Crystal & Symmetry & System & Theory & Mean atomic volume [Å³/atom] \\
\hline
Al2NP & R3m & at 4 GPa & LC-ωPBE & 14.2 \\